Calculated properties

At the DFT-PBEsol level, Cs2Ag2SiGeO6 in C2 shows a formation energy per atom of -1.56 eV atom⁻¹.
Measurements on Ga1 S1 (hexagonal, P63/mmc) find a formation enthalpy of -209.2 kJ/mol (298 K). At the DFT (LDA) level, Ga1 S1 in Fm-3m, no. 225 shows a formation energy per atom of -0.58 eV atom⁻¹.
At the PET-OMat-S (machine-learned potential) level, PbSnSSe in Pmm2 shows a formation energy per atom of -0.48 eV atom⁻¹.
At the DFT-PBEsol level, Sc4AlInN6 in C2 (remark: doubtful: it includes the strain energy of another functional's geometry) shows a formation energy per atom of -1.51 eV atom⁻¹.
At the WC level, S3 Sb1 Tl3 in R3m, no. 160 shows a formation energy per atom of -0.32 eV atom⁻¹.
At the DFT (r2SCAN) level, Nb1 O4 W1 in Pmn2_1, no. 31 shows a formation energy per atom of -2.39 eV atom⁻¹.
At the PET-MAD-S 1.6 (machine-learned potential) level, ordered In0.75Al0.25P0.75As0.25 in R3m, no. 160 shows a formation energy per atom of -0.44 eV atom⁻¹.
At the DFT (r2SCAN) level, ordered Si0.5Ge0.5 in Pmm2, no. 25 shows a formation energy per atom of 0.01 eV atom⁻¹.
At the optB86b-vdW level, Ge1 Mn6 Pb1 in P-6m2, no. 187 (remark: doubtful: it includes the strain energy of another functional's geometry) shows a formation energy per atom of 0.24 eV atom⁻¹.
At the DFT-PBE level, Hf1 O4 Sn1 in P2_1/m, no. 11 shows a formation energy per atom of -2.52 eV atom⁻¹.
At the RPBE level, C2 Hf1 Nb1 in Fmmm, no. 69 (remark: doubtful: it includes the strain energy of another functional's geometry) shows a formation energy per atom of -0.80 eV atom⁻¹.
According to DFT (LDA), Al1 B3 N2 P2 in P3m1, no. 156 (remark: doubtful: it includes the strain energy of another functional's geometry) has a formation energy per atom of -0.23 eV atom⁻¹.